Computed values

[r²SCAN+SOC] LaRhTeO₆ (space group P3̄1c), conduction-band electrons: 600 K Seebeck coefficient when doped to 1e+18 carriers per cubic centimeter = -795 uV/K, 600 K Seebeck coefficient when doped to 1e+19 carriers per cubic centimeter = -597 uV/K, 600 K Seebeck coefficient when doped to 1e+20 carriers per cubic centimeter = -398 uV/K, 600 K Seebeck coefficient when doped to 1e+21 carriers per cubic centimeter = -197 uV/K
[r²SCAN+SOC] Au₃NbTe₂Se₂ (space group Cmm2), p-type carriers (remark: The undoped crystal's own electrons and holes change the coefficient by 10 μV/K or more up to 10¹⁸ per cm³ at 900 K, and the second set's often at heavier doping and lower temperature too. Those values hang on the gap, and on giving electrons and holes the same relaxation time. r2SCAN usually makes a gap too narrow. HSE06 gives these bands a gap of 1.46 eV): 600 K Seebeck coefficient when doped to 1e+18 carriers per cubic centimeter = 493 uV/K, 600 K Seebeck coefficient when doped to 1e+19 carriers per cubic centimeter = 303 uV/K, 600 K Seebeck coefficient when doped to 1e+20 carriers per cubic centimeter = 164 uV/K, 600 K Seebeck coefficient when doped to 1e+21 carriers per cubic centimeter = 89 uV/K
[r²SCAN+SOC] CuInZrS3 (space group Cmcm), holes (remark: The undoped crystal's own electrons and holes change the coefficient by 10 μV/K or more up to 10¹⁸ per cm³ at 600 K and up to 10¹⁹ at 900 K, and the second set's often at heavier doping and lower temperature too. Those values hang on the gap, and on giving electrons and holes the same relaxation time. r2SCAN usually makes a gap too narrow. HSE06 gives these bands a gap of 1.14 eV): 600 K Seebeck coefficient when doped to 1e+18 carriers per cubic centimeter = 568 uV/K, 600 K Seebeck coefficient when doped to 1e+19 carriers per cubic centimeter = 391 uV/K, 600 K Seebeck coefficient when doped to 1e+20 carriers per cubic centimeter = 204 uV/K, 600 K Seebeck coefficient when doped to 1e+21 carriers per cubic centimeter = 78 uV/K
[HSE06+SOC] BiSb3Te6 (space group R-3m), electrons: 600 K Seebeck coefficient when doped to 1e+18 carriers per cubic centimeter = 27 uV/K, 600 K Seebeck coefficient when doped to 1e+19 carriers per cubic centimeter = -108 uV/K, 600 K Seebeck coefficient when doped to 1e+20 carriers per cubic centimeter = -89 uV/K
[HSE06+SOC] ScCl₃ (space group R3̄), p-type carriers: 600 K Seebeck coefficient when doped to 1e+18 carriers per cubic centimeter = 710 uV/K, 600 K Seebeck coefficient when doped to 1e+19 carriers per cubic centimeter = 512 uV/K, 600 K Seebeck coefficient when doped to 1e+20 carriers per cubic centimeter = 316 uV/K, 600 K Seebeck coefficient when doped to 1e+21 carriers per cubic centimeter = 143 uV/K
[HSE06+SOC] AgHgSBr (space group Pmma), holes: 600 K Seebeck coefficient when doped to 1e+18 carriers per cubic centimeter = 762 uV/K, 600 K Seebeck coefficient when doped to 1e+19 carriers per cubic centimeter = 564 uV/K, 600 K Seebeck coefficient when doped to 1e+20 carriers per cubic centimeter = 366 uV/K, 600 K Seebeck coefficient when doped to 1e+21 carriers per cubic centimeter = 169 uV/K
[HSE06+SOC] Y3PO3 (space group C2/m), holes: 600 K Seebeck coefficient when doped to 1e+18 carriers per cubic centimeter = 641 uV/K, 600 K Seebeck coefficient when doped to 1e+19 carriers per cubic centimeter = 443 uV/K, 600 K Seebeck coefficient when doped to 1e+20 carriers per cubic centimeter = 248 uV/K, 600 K Seebeck coefficient when doped to 1e+21 carriers per cubic centimeter = 76 uV/K
[r²SCAN+SOC] antiperovskite Sc₃AlC (space group Pm3̄m), conduction-band electrons (remark: The undoped crystal's own electrons and holes change the coefficient by 10 μV/K or more up to 10²⁰ per cm³ at 300 K, up to 10²¹ at 600 K and up to 10²¹ at 900 K, and the second set's often at heavier doping and lower temperature too. Those values hang on the overlap, and on giving electrons and holes the same relaxation time. r2SCAN can close a real gap. HSE06 gives these bands no gap): 600 K Seebeck coefficient when doped to 1e+18 carriers per cubic centimeter = -31 uV/K, 600 K Seebeck coefficient when doped to 1e+19 carriers per cubic centimeter = -33 uV/K, 600 K Seebeck coefficient when doped to 1e+20 carriers per cubic centimeter = -43 uV/K, 600 K Seebeck coefficient when doped to 1e+21 carriers per cubic centimeter = -64 uV/K